r²SCAN predicts that BaYB2O6 (space group C2/c, No. 15) has a n(Ba 5p) per atom summed over filled states of 5.9, a Ba 5p-band center vs. E_F (occupied states) of -10.21 eV, a n(Y 4d) per atom summed over filled states of 1.1, an Y 4d-band center vs. E_F (occupied states) of -3.16 eV, a n(B 2p) per atom summed over filled states of 1.0 and a B 2p-band center vs. E_F (occupied states) of -4.01 eV.

r²SCAN predicts that SnOsPa (space group P-62m, No. 189) has an average Bader volume of Pa of 20.6 Å3, an average Bader volume of Os of 23.3 Å3 and an average Bader volume of Sn of 19.5 Å3.

r²SCAN predicts that Ga3SiCN3 (space group Pm, No. 6) has a rigidity modulus of 133 GPa, a modulus of elasticity of 328 GPa, a Poisson's ratio σ of 0.23, a ρ_calc of 5.48 g/cm3, a bulk modulus (K) of 205 GPa and an A^U of 0.16.

HSE gives Er2CeCs3S6 (space group C2/m, No. 12) (remark: 4f levels left out) a calculated direct gap E_g^dir of 2.79 eV.

r²SCAN gives Ga4Zn2Sr3 (space group P-6m2, No. 187) a R at λ = 450 nm of 37 %, a R at λ = 550 nm of 54 %, a R at λ = 633 nm of 50 % and a R at λ = 650 nm of 47 %.

r²SCAN gives Sr3Al2Se6O18 (space group R-3c, No. 167) a formation energy per atom of -1.91 eV per atom.

r²SCAN predicts that Sm3WO9B (space group P6_3, No. 173) (remark: 4f levels left out) has a band-gap shift per unit pressure of 4.7 meV/GPa, a calculated band-gap deformation potential dE_g/d ln V of -0.65 eV, a calculated volume deformation potential of the minimum direct band gap of -0.40 eV and a bulk modulus (K) of 139 GPa.

r²SCAN gives InDy3C (space group Pm-3m, No. 221) a nearest-neighbour bond length d(Dy–C) of 2.45 Å and a nearest-neighbour bond length d(Dy–In) of 3.47 Å.

r²SCAN gives Pt2Mg3Si2 (space group Pbcm, No. 57) a D(E_F) of 0.25 per eV per atom.

r²SCAN predicts that Fe3HfGe2 (space group P6_3/mmc, No. 194) has a largest spin magnetic moment in an atom-centered sphere of 2.80 μ_B, a splitting between spin-up and spin-down bands averaged over the top 1 eV of filled states of 0.053 eV, a mean spin-splitting energy over the first 1 eV of the unoccupied bands of 0.074 eV, a maximum spin polarisation of the current of 0.0 % and a relative energy of the lowest-lying non-altermagnetic spin structure (lowest altermagnet taken as zero) of 21 meV per magnetic atom.

r²SCAN predicts that Ga7NiLa2 (space group P4mm, No. 99) has a R at λ = 450 nm of 57 %, a R at λ = 550 nm of 59 %, a R at λ = 633 nm of 60 % and a R at λ = 650 nm of 59 %.

r²SCAN gives AcBrF2 (space group Cmcm, No. 63) an electron effective mass m_e* along the b direction of 0.33 mₑ, an electron effective mass along a of 0.43 mₑ and a c-axis electron effective mass of 0.50 mₑ.

r²SCAN gives In3NiBa (space group I4mm, No. 107) a principal component of the electric field gradient at the barium site of 4.90 ×10²¹ V/m², a quadrupole asymmetry parameter for barium of 0.00, an abs(C_Q) for Ba of 28.0 MHz and a highest Ba NQR frequency of 14.0 MHz.

r2SCAN+rVV10 predicts that TiNd3Sb5 (space group P6_3/mcm, No. 193) has an average Bader volume of Nd of 20.8 Å3, an average Bader volume of Ti of 12.1 Å3 and an average Bader volume of Sb of 32.8 Å3.

r2SCAN+rVV10 gives ZrInNaBr6 (space group P-31c, No. 163) an effective hole mass parallel to the ab plane of 0.64 mₑ and a hole mass parallel to the c-axis of 0.67 mₑ.

r2SCAN+rVV10 gives GdFrS4 (space group P4/nbm, No. 125) an E_hull of 8 meV per atom, a ρ_calc of 5.38 g/cm3 and a formation energy with SOC of -1.427 eV per atom.

Measurements on W4Na2O13 (P-1) find a band gap of 3.1 eV. r²SCAN predicts that W4Na2O13 (space group P-1, No. 2) has a calculated energy gap of 2.32 eV.

r²SCAN predicts that KClO3 phase II (space group R3m) has a principal component of the electric field gradient at the potassium site of 0.86 ×10²¹ V/m², a quadrupole asymmetry parameter for potassium of 0.00, an abs(C_Q) for K of 1.25 MHz, a highest K NQR frequency of 0.625 MHz, a principal component of the electric field gradient at the chlorine site of -29.2 ×10²¹ V/m² and a quadrupole asymmetry parameter for chlorine of 0.00.

r²SCAN gives Sn2AgCuLa (space group I-4m2, No. 119) a n(Ag 4d) per atom summed over filled states of 9.8, an Ag 4d-band center vs. E_F (occupied states) of -5.49 eV, a n(Sn 5s) per atom summed over filled states of 1.4, a Sn 5s-band center vs. E_F (occupied states) of -7.83 eV, a n(Sn 5p) per atom summed over filled states of 3.1 and a Sn 5p-band center vs. E_F (occupied states) of -2.83 eV.

r²SCAN predicts that TaVW2 (space group Fm-3m) has a bare plasma frequency ω_pl of 7.62 eV, a square root of the mean-square Fermi velocity of 6.42 ×10⁵ m/s and a ρλ of 6.30 ×10⁻¹⁶ Ω m².

r²SCAN predicts that Mo3V2Nb3 (space group Immm, No. 71) has a CIELAB lightness of 82, a CIELAB a* (+ red, − green) of 0.00, a b* coordinate in CIELAB colour space of 4 and a chroma (C*_ab) of 4.

r2SCAN shifted to the HSE06 gap predicts that PaLaSi2O8 (space group I-4m2, No. 119) has an energy at which direct absorption first reaches 1 per micrometre of 4.59 eV, a calculated E_onset − E_g of 0.04 eV, an energy at which direct absorption first reaches 10 per micrometre of 4.72 eV, a direct contribution to the absorption coefficient at 589 nm of 0.00 per μm and a photovoltaic efficiency limit of a 0.5 μm film from direct optical transitions of 0.0 %.

r2SCAN+rVV10 predicts that C6H18CoHgN4Sb2Se5 (space group P-1, No. 2) has a principal component of the electric field gradient at the cobalt site of -4.92 ×10²¹ V/m², a quadrupole asymmetry parameter for cobalt of 0.24, an abs(C_Q) for Co of 50.0 MHz and a highest Co NQR frequency of 10.7 MHz.

r²SCAN predicts that Ga4Sc4La3 (space group Immm, No. 71) has a principal component of the electric field gradient at the scandium site of -1.96 ×10²¹ V/m², a quadrupole asymmetry parameter for scandium of 0.01, an abs(C_Q) for Sc of 10.4 MHz and a highest Sc NQR frequency of 2.23 MHz.

r2SCAN with spin–orbit coupling gives VTi3 (space group Fm-3m, No. 225) a magnetic anisotropy energy density of 0.0001 MJ/m³ and a magnetocrystalline anisotropy energy of 0.00 meV per magnetic atom.

r2SCAN+rVV10 gives PuPtBr6 (space group C2/m, No. 12) a net spin moment of 0.00 μ_B/atom.

r2SCAN+rVV10 gives MgSbS2Br (space group C2/m, No. 12) a principal component of the electric field gradient at the antimony site of -22.7 ×10²¹ V/m², a quadrupole asymmetry parameter for antimony of 0.08, an abs(C_Q) for Sb of 298 MHz, a highest Sb NQR frequency of 89.3 MHz, a principal component of the electric field gradient at the bromine site of -9.33 ×10²¹ V/m² and a quadrupole asymmetry parameter for bromine of 0.15.

r²SCAN gives Zn8Ag4Mg (space group Pmm2, No. 25) a volume per atom of 16.1 Å³/atom.

r²SCAN gives Ir2Mg2Ge (space group C2/c, No. 15) a R at λ = 450 nm of 43 %, a R at λ = 550 nm of 45 %, a R at λ = 633 nm of 45 % and a R at λ = 650 nm of 45 %.

r²SCAN gives Co5La12Sb (space group Immm, No. 71) a D(E_F) with spin-orbit interaction of 0.80 per eV per atom.

r2SCAN+rVV10 predicts that C8H6FNO (space group P2_1, No. 4) has a n(C 2p) per atom summed over filled states of 2.6, a DOS-weighted average of E − E_VBM over occupied C 2p states of -5.53 eV, a n(H 1s) per atom summed over filled states of 0.6, a DOS-weighted average of E − E_VBM over occupied H 1s states of -6.68 eV, a n(O 2p) per atom summed over filled states of 4.7 and a DOS-weighted average of E − E_VBM over occupied O 2p states of -3.89 eV.

r²SCAN gives beta-RuP4 (space group P-1) a formation energy per atom of -0.53 eV per atom.